Task: estimate the r²SCAN+rVV10 result for amorphous Zn0.57Al0.18Si0.18Sn0.07O1.34 (remark: a learned potential made the glass; this method failed its lab check; its conductivities tend to be low).
Answer: 600 K thermal conductivity by the Allen-Feldman (AF) method 0.859 W/(m K)

Q: What does r²SCAN with HSE06's shift give for amorphous Bi0.54Ti0.27Zn0.19O1.54 (remark: a learned potential made the glass)?
A: The computed E_g (Tauc) is 3.484 eV and the refractive index at a wavelength of 633 nm is 2.397.

Task: estimate the DFT (r2SCAN) result for amorphous Co50Nb20Ni15Si15 (remark: a learned potential made the glass; some cells are partly ordered; this method failed its lab check).
Answer: phonon thermal conductivity at 300 K 0.81 W/(m K)

Task: estimate the hybrid DFT (HSE06) result for a substitutional Si impurity at the Al site in amorphous O0.6Al0.4 (mean across sites) (remark: this method failed its lab check; a learned potential made the glass).
Answer: donor level (1+/0) above E_v 5.24 eV, donor level (1+/0) below E_c 0.23 eV, acceptor level (0/1-) above E_v 4.28 eV, acceptor level (0/1-) below E_c 1.19 eV, transition level (1+/1-) above E_v 4.76 eV and transition level (1+/1-) below E_c 0.71 eV